Computed values

K₂PbO₂ (space group P-1, No. 2), (01-1)-oriented surface; HSE06, as a correction to r2SCAN+rVV10; ionisation energy by HSE06 at the most stable face 3.93 eV; electron affinity by HSE06 1.19 eV
La₃CuSiS₇ (space group P6₃, No. 173), (10-10)-oriented surface; HSE06, as a correction to r2SCAN+rVV10; ionisation energy by HSE06 at the most stable face 6.06 eV; electron affinity by HSE06 3.41 eV
HgAu₂GeTe₂Se₂ (space group C2, No. 5), (001)-oriented surface; HSE06, as a correction to r2SCAN+rVV10 (remark: about 0.3 eV more on a face of like energy); ionisation energy by HSE06 at the most stable face 5.56 eV; electron affinity by HSE06 4.01 eV
Pb2Bi2Po2S3 (space group P-3m1), (0001) surface; HSE06, as a correction to r2SCAN+rVV10; ionisation energy by HSE06 at the most stable face 4.78 eV; electron affinity by HSE06 4.16 eV
Ag₂Ga₂TeSe₃ (space group C2, No. 5), (11-1)-oriented surface; HSE06, as a correction to r2SCAN+rVV10; ionisation energy by HSE06 at the most stable face 5.79 eV; electron affinity by HSE06 4.34 eV
Ga₂S₃ (space group R-3m, No. 166), (0001)-oriented surface; HSE06, as a correction to r2SCAN+rVV10 (remark: the crystal distorts in a learned potential); ionisation energy by HSE06 at the most stable face 6.91 eV; electron affinity by HSE06 6.05 eV
BaTeS₃ (space group Pnma, No. 62), (011)-oriented surface; HSE06, as a correction to r2SCAN+rVV10 (remark: about 0.7 eV more on a face of like energy); ionisation energy by HSE06 at the most stable face 5.26 eV; electron affinity by HSE06 2.58 eV
chalcopyrite ZnSiP2 (space group I-42d), (110) surface; HSE06, as a correction to r2SCAN+rVV10; ionisation energy by HSE06 at the most stable face 5.89 eV; electron affinity by HSE06 3.93 eV
MgZn2S3 (space group Cmc21), (100) surface; HSE06, as a correction to r2SCAN+rVV10; ionisation energy by HSE06 at the most stable face 7.09 eV; electron affinity by HSE06 3.20 eV
Ga₂TeSe₂ (space group I4₁md, No. 109), (110)-oriented surface; HSE06, as a correction to r2SCAN+rVV10; ionisation energy by HSE06 at the most stable face 5.77 eV; electron affinity by HSE06 3.35 eV
CuAlTeSe (space group I2₁2₁2₁, No. 24), (101)-oriented surface; HSE06, as a correction to r2SCAN (remark: from the mean of two faces 0.4 eV apart); ionisation energy by HSE06 at the most stable face 5.76 eV; electron affinity by HSE06 3.88 eV
InSbSe₃ (space group Pnma, No. 62), (001)-oriented surface; HSE06, as a correction to r2SCAN+rVV10; ionisation energy by HSE06 at the most stable face 5.90 eV; electron affinity by HSE06 4.41 eV
Rb₂LiGaF₆ (space group Fm-3m, No. 225), (111)-oriented surface; HSE06, as a correction to r2SCAN; ionisation energy by HSE06 at the most stable face 8.54 eV; electron affinity by HSE06 -0.31 eV
MgCd₃S₄ (space group P-43m, No. 215), (110)-oriented surface; HSE06, as a correction to r2SCAN+rVV10; ionisation energy by HSE06 at the most stable face 6.84 eV; electron affinity by HSE06 4.07 eV
Sc3Si6N11 (space group P4bm), (110) surface; HSE06, as a correction to r2SCAN+rVV10 (remark: a learned potential puts a cut that couldn't be used 0.21 J/m² lower; the crystal distorts in a learned potential); ionisation energy by HSE06 at the most stable face 4.72 eV; electron affinity by HSE06 1.03 eV
Ra₂ErO₃Cl (space group P4/nmm, No. 129), (001)-oriented surface; HSE06, with the vacuum from r2SCAN (remark: 4f levels left out); ionisation energy by HSE06 at the most stable face 6.37 eV; electron affinity by HSE06 1.48 eV
Y₃GaO₆ (space group Cmc2₁, No. 36), (110)-oriented surface; HSE06, as a correction to r2SCAN+rVV10; ionisation energy by HSE06 at the most stable face 6.24 eV; electron affinity by HSE06 0.80 eV
GaPSe₂S₂ (space group C2, No. 5), (10-1)-oriented surface; HSE06, as a correction to r2SCAN+rVV10; ionisation energy by HSE06 at the most stable face 6.60 eV; electron affinity by HSE06 4.08 eV
chalcopyrite AgAlTe₂, (110)-oriented surface; HSE06, as a correction to r2SCAN+rVV10; ionisation energy by HSE06 at the most stable face 5.64 eV; electron affinity by HSE06 3.33 eV
MgTeO₄ (space group P2/c, No. 13), (010)-oriented surface; HSE06, as a correction to r2SCAN+rVV10 (remark: about 0.4 eV more on a face of like energy); ionisation energy by HSE06 at the most stable face 8.47 eV; electron affinity by HSE06 4.54 eV
Na₂GeTeO₆ (space group P-31c, No. 163), (0001)-oriented surface; HSE06, as a correction to r2SCAN+rVV10; ionisation energy by HSE06 at the most stable face 5.91 eV; electron affinity by HSE06 0.72 eV
Cd₅SeS₄ (space group Cmc2₁, No. 36), (010)-oriented surface; HSE06, as a correction to r2SCAN+rVV10; ionisation energy by HSE06 at the most stable face 6.51 eV; electron affinity by HSE06 4.47 eV
rocksalt SrO (space group Fm-3m, No. 225), (100)-oriented surface; HSE06, as a correction to r2SCAN+rVV10; ionisation energy by HSE06 at the most stable face 4.54 eV; electron affinity by HSE06 -0.25 eV; vs experiment: SrO (Fm-3m): electron affinity 1 eV
GaAlN₂ (space group Pna2₁, No. 33), (100)-oriented surface; HSE06, as a correction to r2SCAN; ionisation energy by HSE06 at the most stable face 6.61 eV; electron affinity by HSE06 2.21 eV
K₂GeSe₃ (space group P-1, No. 2), (101)-oriented surface; HSE06, as a correction to r2SCAN+rVV10; ionisation energy by HSE06 at the most stable face 5.27 eV; electron affinity by HSE06 2.57 eV